Simulation summary

[r²SCAN] uncovered Ir(111) substrate, recoil ejection of Ir from the surface, out-of-plane outward kick to the highest-lying Ir, surface bonds 9 Ir-Ir, 0.76 nm² cell, T 0 K: mean length of its Ir-Ir bonds to the surface before the kick = 2.70 angstrom, atoms-in-molecules (AIM) charge on the kicked Ir before the impulse = -0.06 e, mean Bader charge ⟨q_Ir⟩ of its bonding partners before the recoil = -0.02 e